First-principles data

Formula & Space group & Method & K$_R$ (300 K, MLIP) [GPa] & experiment \\
\hline
rhombohedral BMoO₃ & R3̄c & a learned potential, Reuss's bound at 300 K, on a structure that the potential relaxed and DFT didn't & 188.9 & - \\
AlSb (aluminum antimonide) & F-43m, cubic & a learned potential, Reuss's bound at 300 K, on a structure that the potential relaxed and DFT didn't & 58.1 & bulk modulus 56 GPa \\
ZrReCo & Imma & a learned potential, Reuss's bound at 300 K, on a structure that the potential relaxed and DFT didn't & 196.5 & - \\
cubic CoO & Fm-3m, cubic & a learned potential, Reuss's bound at 300 K, on a structure that the potential relaxed and DFT didn't & 184.8 & bulk modulus 190.5 GPa (isothermal, XRD compression) \\